First-principles data

At the r2SCAN with a full core hole level, an O atom (neighbours Ga at 1.95 Å (which has 4 O), Zn at 2.11 Å (4 O), Zn at 2.17 Å (5 O), In at 2.20 Å (5 O); 2.24 Å from the defect) at an O vacancy (charge +2; the missing O was bonded to 1 In, 1 Ga and 2 Zn; nearest metals Zn at 1.9 Å, Ga at 2.4 Å, Zn at 2.5 Å, In at 2.6 Å and Ga at 3.4 Å) in amorphous InGaZnO$_{4}$ (remark: such values missed their lab check; a learned potential made the glass; includes a lasting rearrangement of the glass) shows an O K-edge absorption onset shift relative to the same atom without the defect of 0.31 eV and a defect-induced shift of the same atom's O K-edge absorption centroid of -0.32 eV.